Calculated properties

1. hydroxylated hexagonal La₂O₃(0001) with a surface OH concentration of 10.0 × 10¹⁴ cm⁻², surface O atom (bonded to H and 2 La; accepting an H bond from O; 0.2 Å above the adsorbate-free surface's top heavy atom) beside intact adsorbed MeOH, adsorption density 0.83 nm⁻²: r2SCAN on r2SCAN+rVV10 geometries (remark: one of several forms of this termination; the surface is metastable, as it has a lower form; a bond of the surface opens; a little less sure, as it converged slowly) O Bader charge (core-hole state, incl. hole charge) -0.82 e
2. hydroxylated monoclinic HfO2(-111), with 2.3 terminal OH and 2.3 bridging OH per nm², O atom (in C2CoNO3; bonded to N) of the adsorbed product of the step Co(CO)3(NO) → Co(CO)2(NO)* + CO, coverage 0.76 per nm²: r2SCAN on r2SCAN+rVV10 geometries (remark: the product may have lower forms) net Bader charge of the oxygen atom in the ground state -0.45 e
3. monoclinic ZrO₂ (space group P2₁/c), Hf_Zr–Si_Zr pair, in the q = 0 charge state: r2SCAN Bader charge on a single O atom at 2.9 Å from the defect centre -1.31 e, q_Bader(O) for one atom 3.1 Å from the defect center (lower of 2 distinct values at this distance) -1.47 e, Bader charge on a single O atom at 3.1 Å from the defect centre, the higher of 2 distinct values there -1.30 e, Bader charge on a single O atom at 3.4 Å from the defect centre -1.34 e, Bader charge on a single O atom at 3.8 Å from the defect centre -1.35 e, Bader charge on a single Zr atom at 4.0 Å from the defect centre 2.66 e
4. hydroxylated α-Al₂O₃(0001) termination with 15.3 μ-OH/nm², surface O atom (bonded to H and 2 Al, and to La of the adsorbate; donating 2 H bonds to O; 0.1 Å above the adsorbate-free surface's top heavy atom) beside intact adsorbed LaCp3, adsorption density 0.73 nm⁻²: r2SCAN on r2SCAN+rVV10 geometries net Bader charge of the oxygen atom in the ground state -1.52 e, O Bader charge (core-hole state, incl. hole charge) -0.94 e
5. silanol-terminated SiO₂ (α-cristobalite, (101) face) with 4.9 single ≡Si–OH sites per nm², O atom (in C4H10InO3; bonded to 2 O) of the adsorbed product of the step O-InEt2* + O3 → O-InEt(OOOEt)* (earlier: InEt3 binds at O-H and loses Et as C2H6), adsorption density 0.61 nm⁻²: r2SCAN on r2SCAN+rVV10 geometries (remark: the product may have lower forms) net Bader charge of the oxygen atom in the ground state -0.07 e, O Bader charge (core-hole state, incl. hole charge) 0.02 e, adsorbate Bader electron gain in the core-hole state (overstates charge transfer) 0.13